First-principles data

GaScZn$_4$O$_7$ (P6$_3$/mmc)
functional: MACE-MPA-0+D3(BJ) (machine-learned potential)
V/N: 11.8 Å³ per atom

FePb$_2$AsO$_6$ (Fm$\bar{3}$m)
functional: r2SCAN
remark: not the ground state
V/N: 11.7 Å³ per atom

Zn$_6$STe$_5$ (P3m1), (10$\bar{1}$0) biaxial strain, ε = -3%
functional: PET-OMat-S (machine-learned potential)
V/N: 27.0 Å³ per atom

ordered InAs$_{0.875}$Sb$_{0.125}$ (I$\bar{4}$2m)
functional: r2SCAN
V/N: 29.3 Å³ per atom

CuAuK$_4$AsP (Cm)
functional: PBEsol
V/N: 27.0 Å³ per atom

AlRu$_5$Nb$_4$ (P4/mmm)
functional: r2SCAN
V/N: 15.3 Å³ per atom

WY$_6$Se$_{12}$ (R$\bar{3}$)
functional: PET-OMAD-S (machine-learned potential)
V/N: 25.4 Å³ per atom

SnZn$_2$Co$_3$ (P$\bar{3}$m1)
functional: PBEsol
V/N: 12.4 Å³ per atom

RhSrO$_6$I (P312)
functional: SevenNet-0+D3(BJ) (machine-learned potential)
V/N: 14.3 Å³ per atom

Ga$_2$In$_2$BAs$_5$ (I$\bar{4}$m2)
functional: PBEsol
remark: doubtful: it relaxed to a cell whose proportions differ from the given one's by over 8%
V/N: 22.8 Å³ per atom

AgAuCl$_6$ (P312), (0001) biaxial strain, ε = +0.75%
functional: PBEsol
V/N: 22.8 Å³ per atom

Ir3Pd5 (Cmmm)
functional: r2SCAN
V/N: 14.6 Å³ per atom